Calculated properties

PBE0-D3(BJ)//ωB97X-D3(BJ) run on Si2H5⁺ + Cl + 2e⁻ channel in electron ionization of gaseous Si2H5Cl, parent molecule: chlorodisilane (remark: not checked against measurements) finished: 0 K thermochemical threshold energy = 12.16 eV
B2GP-PLYP-D3(BJ)//ωB97X-D3(BJ) run on Br atom elimination from TaOBr upon gas-phase electron capture to leave the TaO⁻ anion (remark: not checked against measurements; a ground state's spin is unsure; spin-contaminated) finished: 0 K thermochemical threshold energy = 3.05 eV
r2SCAN-D4//ωB97X-D3(BJ) run on gas-phase dissociative ionization e⁻ + SiMe3(CH2tBu) → SiMe2(CH2tBu) + CH3⁺ + 2 e⁻ (remark: not checked against measurements) finished: 0 K thermochemical threshold energy = 13.70 eV
CCSD(T)//ωB97X-D3(BJ) run on gas-phase dissociative electron attachment e⁻ + SiMe3(OEt) → SiMe3 + OEt⁻ (remark: not checked against measurements) finished: 0 K thermochemical threshold energy = 3.46 eV
ωB97M-V//ωB97X-D3(BJ) run on InH2⁺ + AsH3 + 2e⁻ channel in electron ionization of gas-phase InH2(AsH3) (remark: not checked against measurements) finished: 0 K thermochemical threshold energy = 6.88 eV
PBE0-D3(BJ)//ωB97X-D3(BJ) run on I atom elimination from GeH3I upon gas-phase electron capture to leave the GeH3⁻ anion (remark: not checked against measurements) finished: 0 K thermochemical threshold energy = 1.28 eV
CCSD(T)//ωB97X-D3(BJ) run on InHF⁺ + Cl + 2e⁻ channel in electron ionization of gaseous InHFCl (remark: not checked against measurements) finished: 0 K thermochemical threshold energy = 11.60 eV
B2GP-PLYP-D3(BJ)//ωB97X-D3(BJ) run on the gas-phase dissociative ionization e⁻ + TaF5(CO) → TaF5⁺ + CO + 2 e⁻ (remark: not checked against measurements) finished: 0 K thermochemical threshold energy = 13.82 eV
r2SCAN-D4//ωB97X-D3(BJ) run on the gas-phase dissociative ionization e⁻ + SiOI → SiI + O⁺ + 2 e⁻ (remark: not checked against measurements) finished: 0 K thermochemical threshold energy = 19.52 eV
ωB97M-V//ωB97X-D3(BJ) run on PbCl3⁺ + Cl + 2e⁻ channel in electron ionization of gaseous PbCl4 (remark: not checked against measurements) finished: 0 K thermochemical threshold energy = 11.81 eV
PBE0-D3(BJ)//ωB97X-D3(BJ) run on gas-phase dissociative ionization e⁻ + SiF2(SMe) → SiF(SMe)⁺ + F + 2 e⁻ (remark: not checked against measurements) finished: 0 K thermochemical threshold energy = 13.49 eV
CCSD(T)//ωB97X-D3(BJ) run on the gas-phase ion-pair formation e⁻ + VO2F → VO2⁺ + F⁻ + e⁻ (remark: not checked against measurements; some of this molecule's thresholds have a large triples correction) finished: 0 K thermochemical threshold energy = 10.88 eV